Calculated properties

formula, space group, system, theory, net magnetization [μ_B/atom], expt.
tetragonal Ti-Co-Ir compound Ti₈Co₇Ir, #139, P = 12 GPa, PBEsol, 0.3, -
NpNi2, R-3m, +1% uniaxial strain along [0001], r2SCAN, 0.0, "unstrained NpNi2 (Laves phase, Fd-3m): saturation moment per atom 0.367 μB (polycrystal, 5 K, extrapolated to saturation)"
tetragonal LNO327, -, -, optB88-vdW, 0.1, -
monoclinic rubidium titanium vanadium fluoride Rb₄TiVF₁₀, #12, -, r2SCAN, 0.2, -
orthorhombic potassium neptunium telluride KNp₂Te₆, #71, -, PBEsol+SOC, 0.7, -
cubic Mg-Nb-Fe compound MgNbFe₂, #225, -, HSE06, 1.3, -
rhombohedral iron cobalt germanide Fe₄CoGe₂, #166, -, r2SCAN, 1.4, -
tetragonal Fe-Cu-Al compound FeCuAl, #129, +−+− spin arrangement, r2SCAN, 0.0, -
rhombohedral tin manganese telluride Sn₂MnTe₄, #166, -, v2-sregTM, 0.5, -
monoclinic Mn-Co-Pt compound MnCo₂Pt₈, #12, (100)-plane biaxial strain: -3%, r2SCAN, 0.9, -
tetragonal Br1 Co1 La1 Nb2 O7, #123, -, TASK, 0.2, -
tetragonal Nb-Au-Co compound NbAu₂Co, #123, -, LDA, 0.3, -